Calculated properties

[PBEsol on rescaled r²SCAN geometries (VASP)] aluminium nitride in #216, substitutional Sn on the Al site at the (111) intrinsic stacking fault, in the q = +1 charge state (remark: not checked against measurements; uncertain by about 0.02 eV from the potential step across the fault): dopant segregation energy at the site closest to the fault plane, taken from the side of the polar fault with the lower dopant energy, negative values meaning segregation is favored = 0.370 eV, minimum segregation energy over sites near the planar fault, for the side of the polar fault on which the defect has the lower energy, negative if bound to the fault = 0.121 eV
[r²SCAN+rVV10] ordered Ga₀.₅Al₀.₅Sb in #115, W_Al, alloy with ordered site occupancies (remark: this charge state isn't settled): Bader charge on W for defect charge state q = 0 = 0.49 e
[DFT (r2SCAN)] sapphire (aluminium oxide), Oᵢ–Si_Al, in the q = -3 charge state (remark: such values missed their lab check, which had only other elements): initial-state Al 2p core-level binding energy shift relative to the pristine crystal for an atom 1.8 Å from the defect center = -0.80 eV, initial-state Al 2p core-level binding energy shift relative to the pristine crystal for an atom 1.9 Å from the defect center = -0.83 eV, initial-state Al 2p core-level binding energy shift relative to the pristine crystal for an atom 2.0 Å from the defect center = -1.25 eV, initial-state Al 2p core-level binding energy shift relative to the pristine crystal for an atom 3.1 Å from the defect center = -0.93 eV, initial-state Al 2p core-level binding energy shift relative to the pristine crystal for an atom 3.2 Å from the defect center = -0.97 eV, initial-state Al 2p core-level binding energy shift relative to the pristine crystal for an atom 3.8 Å from the defect center = -0.46 eV
[r²SCAN + harmonic transition-state theory] a C dangling bond (backed by three Si) near the interface of Al2O3 on 4H-SiC(0001), 0.9 Å into the 4H-SiC from interface 2, the C face, (000-1), of 4H-SiC against Al2O3, total charge 0, reaction: C-H + H′2 → C-H′ + HH′ (remark: one path at one site in one model; only H's modes are counted; no tunnelling; the same calculation in HSE06 missed its lab check): forward H/D kinetic isotope effect at 125 °C = 3.6, forward H/D kinetic isotope effect at 400 °C = 2.3, KIE (kH/kD) of the reverse reaction at 125 °C = 3.6, KIE (kH/kD) of the reverse reaction at 400 °C = 2.3
[CCSD(T) with measured sublimation enthalpies] conversion of one RhF₆(g) with 3 Zn(C₂H₅)₂(g) to Rh(s), releasing 3 ZnF₂(g), 3 C₂H₄(g) and 3 C₂H₆(g): reaction enthalpy ΔH at T = 298 K = -11.38 eV
[r²SCAN+rVV10] amorphous SiOₓ with x = 1.75 (modelled as Si40O70), one N2 molecule, at one cell's lowest site, centred 3.05 Å from the nearest atom of the undisturbed glass, closest contact N to O 3.08 Å, at rest (remark: the glass is a bond-switching model): total Bader charge of the molecule = -0.01 e, bond length r of the molecule = 1.112 angstrom, largest atomic displacement u_max (glass atoms only) = 0.13 angstrom, strain energy stored in the glass = 0.01 eV
[DFT (r2SCAN)] InGaZnO4 (R3m) with Ge on 11.1% of the Zn sites (1.4×10²¹ cm⁻³), crystal with Ga and Zn in separate layers, periodic array of neutral dopants, at the undoped r2SCAN lattice, site symmetry m, no spin-orbit coupling (remark: not checked against measurements): Fermi level position above the CBM (pristine host, same electron density, compensating jellium) = 1.888 eV
[LC-ωPBE-D3(BJ)/SMD//B3LYP-D4] peroxyacetic acid/HF oxidation of the Si-Si bond in the silicon cluster model SiH(OH)₂-SiH₃, in water, 1 mol dm⁻³ preassociated etchant, 3 further water molecules treated explicitly, oxidation in more than one elementary step (remark: this method missed its lab check; the change with temperature is unreliable): log10 of the pseudo-first-order Eyring rate constant per bond in s⁻¹ at 80 °C and 1 mol/L preassociated etchant = -1.2
[PBE0-D3(BJ)/SMD//B3LYP-D4] the aqueous cleavage of the Si-N bond of Si(NHSiH3)2(NH2)-NHSiH3 (a cluster model of silicon nitride) by HF with H3PO4, 3 further explicit waters, etchant at 1 mol/L, its parts already together, associative path (remark: this method missed its lab check): ΔG(separated reactants → product complex) at 25 °C = -86.3 kJ/mol
[ωB97X-D3(BJ)] reactant adduct in the vapor-phase protolysis step Ga(CH₃)₃ + CH₃CH₂OH → Ga(CH₃CH₂O)(CH₃)₂ + CH₄, total electron spin 0: hydrogen–carbon distance for the bond that the reaction forms = 2.79 angstrom, MBO of the H–C bond that forms in the reaction = 0.00
[RPBE//rev-vdW-DF2] decomposition of SiHN(CH₃)₂* into SiN(CH₃)₂* and H* over the Mo/Si-terminated (110) facet of MoSi₂ in its tetragonal phase (remark: the top lies below the separated reactants or products): activation energy (Ea) relative to the adsorbed reactant state = -0.24 eV
[TASK] O vacancy plus F close to the interface between SiO₂ and a polar face of Al₀.₂₅Ga₀.₇₅N, Al₀.₂₅Ga₀.₇₅N(0001) metal face/a-SiO₂ interface 1, 1.0 Å into the SiO₂ (remark: one site in one model; a metastable level in HSE06; the same calculation in HSE06 missed its lab check): Fermi level position above the Al₀.₂₅Ga₀.₇₅N VBM where the stable charge state changes between +1 and 0 = 3.23 eV, Fermi level position above the Al₀.₂₅Ga₀.₇₅N VBM where the stable charge state changes between 0 and -1 = 3.17 eV